Calculated properties

formula & system & theory & remark & result \\
\hline
substitutional Cl at the O site in amorphous InGaZnO$_4$ quenched at 3 K/ps & at an O site originally bonded to Ga at 1.89 Å, Ga at 1.89 Å, Ga at 1.92 Å & HSE & a learned potential made the glass; not checked against measurements; one site in one model; includes a lasting rearrangement of the glass & (-1/+1) thermodynamic transition level below the conduction band edge -0.79 eV \\
a-SiO$_2$ with an OH site density of 4.1 sites/nm² & bis(ethylcyclopentadienyl)ruthenium adsorbed on a full inhibitor layer of HCOOH (bound by HCOOH + OH* → CHO2* + H2O; 4.1 per nm²), 1.45 nm² cell & r2SCAN+rVV10 & one patch of a glass that a learned potential made; the slab has a lower form & shortest adsorbate–surface H–Si distance (H of the adsorbate, Si of the surface) 2.81 Å; h(Ru) of the precursor above the uppermost heavy atom of the unperturbed layer 1.1 Å; net Bader charge on the adsorbed molecule 0.06 e \\